Computed values

When MoO2Cl2(ads) → MoO2Cl(ads) + Cl(ads) on Mo(110) at an O precoverage of 10.7 nm⁻² (1.12 nm² cell) is calculated with rev-vdW-DF2 (remark: this method missed its lab check on clean surfaces' barriers; the layer has a lower arrangement that the search missed; the saddle has no imaginary mode on a rigid slab; the layer rearranges into a higher form than its reference, and a lower one may exist; DFT didn't follow the whole path), the transition-state level on the energy profile, with the gas-phase reactant as zero is -2.66 eV and the transition-state destabilization relative to the clean surface, both energies referenced to the gas (positive = less stable) is 1.83 eV.
When the surface reaction CH3CH(CH3)OH(ads) → CH3CH(CH2)OH(ads) + H(ads) on Cp-covered Ru(0001) (1.9 Cp nm⁻²) (1.59 nm² cell) is calculated with optB88-vdW//rev-vdW-DF2 (remark: the same calculation in rev-vdW-DF2 missed its lab check on clean surfaces' barriers; any barrier to entering the layer is left out), the transition-state level on the energy profile, with the gas-phase reactant as zero is 0.02 eV.